First-principles data

With DD-r2SCAN, we obtain for Hf on Al's site next to interstitial O in alpha-Al2O3 (R-3c) (in its lowest form at each charge) (remark: not checked against measurements) a charge-state -1 relaxation volume, Fermi level pinned to the valence band edge of 18.2 Å^3, a V_rel (q = -1, EF = CBM) of 10.1 Å^3, a change in formation energy per unit tensile biaxial strain in the (001) plane for charge state -1 with the Fermi level at the valence band maximum of -600 meV/%, a lowest slope of formation energy vs. tensile strain among defect orientations, uniaxial stress along [100], charge -1, Fermi level at the valence band maximum of -268 meV/% and a max. dE_f/dε over orientations (uniaxial stress ∥ [100], tensile ε > 0, q = -1, EF = E_VBM) of -176 meV/%.